DFT results

[r²SCAN] MgRhIrSi (F-43m, #216): shortest Mg–Ir bond length = 2.58 angstrom, shortest Mg–Rh bond length = 2.58 angstrom, shortest Rh–Si bond length = 2.58 angstrom
[r²SCAN] NaCeP2S6 (P-1, #2): cerium site moment = 0.99 Bohr magnetons
[r²SCAN] YPd4In8 (I4/mmm, #139): heat of formation = -0.50 eV per atom
[r²SCAN] BaPd4Si4 (I4/m, #87): number of electrons in occupied 5p states per Ba atom = 6.0, band center ε_5p − EF of occupied Ba states = -14.26 eV, number of electrons in occupied 4d states per Pd atom = 9.3, band center ε_4d − EF of occupied Pd states = -4.52 eV, number of electrons in occupied 3p states per Si atom = 2.9, band center ε_3p − EF of occupied Si states = -4.40 eV